Within DFT (PBE), Hf2ZrNbO8 (space group Pmm2) (remark: doubtful) is found to have a near-Fermi-level density of states (DOS, window half-width ≈ 0.4 eV) of 0.258 states/eV per atom. monoclinic TiNbVN3 (space group C2/c, No. 15) was studied in DFT (PBE), where its near-Fermi-level density of states (DOS, window half-width ≈ 0.4 eV) equals 0.555 states/eV per atom and its energy relative to the Imm2 ordering equals 0.450 meV per atom. Within PBE+D3(BJ), trigonal TaWMo2Se8 (space group P3m1, No. 156) is found to have a near-Fermi-level density of states (DOS, window half-width ≈ 0.4 eV) of 0.201 states/eV per atom. Within r2SCAN meta-GGA, orthorhombic WZrGe2Si2 (space group Amm2, No. 38) is found to have a near-Fermi-level density of states (DOS, window half-width ≈ 0.4 eV) of 0.312 states/eV per atom. tetragonal Ba2FeNbO6 (space group P4/mmm, No. 123) (P4/mmm configuration, 33% heteroatomic pairs) was studied in r2SCAN meta-GGA (remark: not the ground state), where its near-Fermi-level density of states (DOS, window half-width ≈ 0.4 eV) equals 0.120 states/eV per atom, its electron spin polarization in an energy window around EF equals -35.20 % and its largest atomic spin magnetic moment equals 3.955 μ_B. Within r2SCAN meta-GGA, trigonal ordered PbSi0.5Ge1.5 (space group P3m1, No. 156) is found to have a near-Fermi-level density of states (DOS, window half-width ≈ 0.4 eV) of 0.143 states/eV per atom. monoclinic ordered TaWGe1.5Si2.5 (space group Pm, No. 6) (uniaxial [001] strain of +3.6%, laterally clamped) was studied in DFT (PBEsol), where its near-Fermi-level density of states (DOS, window half-width ≈ 0.4 eV) equals 0.276 states/eV per atom, its strain energy Es equals 23.59 meV per atom and its uniaxial stress (tension positive) equals 13.75 GPa. trigonal PbSi7C4 (space group P3m1, No. 156) was studied in GFN1-xTB (tight binding), where its near-Fermi-level density of states (DOS, window half-width ≈ 0.4 eV) equals 0.193 states/eV per atom. Within DFT (PBE), cubic WP2 (space group Pa-3, No. 205) is found to have a near-Fermi-level density of states (DOS, window half-width ≈ 0.4 eV) of 1.295 states/eV per atom and an energy per atom referenced to the C2/m structure of 748.2 meV per atom. orthorhombic ordered TiTa0.5Nb0.5Al6 (space group Pmmm, No. 47) was studied in LAK, where its near-Fermi-level density of states (DOS, window half-width ≈ 0.4 eV) equals 0.276 states/eV per atom. Within DFT (PBE), Fe3Co2Ni7 (space group Pmmm) (-3% biaxial strain in the (001) plane) is found to have a near-Fermi-level density of states (DOS, window half-width ≈ 0.4 eV) of 0.837 states/eV per atom, an electron spin polarization in an energy window around EF of -55.35 %, a largest atomic spin magnetic moment of 2.774 μ_B, a strain energy Es of 17.71 meV per atom and an average of the two in-plane principal stresses (tension taken as positive) of -9.011 GPa. Within DFT (PBE), monoclinic HfTi2N3 (space group C2/c, No. 15) is found to have a near-Fermi-level density of states (DOS, window half-width ≈ 0.4 eV) of 0.422 states/eV per atom and an energy relative to the Immm ordering of 1.317 meV per atom.